1. Gd3YO6 (R-3): HSE06 Λ50 at 300 K (phonon BTE, HSE06) 105.4 nm, 4ph share of the total scattering rate of heat-carrying phonons at 300 K (HSE06 phonon BTE) 2.7 %
2. AgSnF6 (P-1): HSE06 Λ50 at 300 K (phonon BTE, HSE06) 6.1 nm, 4ph share of the total scattering rate of heat-carrying phonons at 300 K (HSE06 phonon BTE) 36.8 %